Formula	Symmetry	System	Functional	Smallest-magnitude principal value of the ¹³C hyperfine tensor [MHz]	¹³C hyperfine tensor eigenvalue with the second-largest absolute value [MHz]	Principal ¹³C hyperfine coupling constant of largest magnitude [MHz]	Core-polarization contribution to the ¹³C isotropic hyperfine coupling constant [MHz]
C	Fd-3m	O on C's site next to O on C's site, charge -1, spin 1/2, about Cs symmetry, nucleus: C with 4 C at 1.53 to 1.55 Å, 2.35 Å from the atom with the most spin	HSE06	26.5	27.1	35.3	-2.13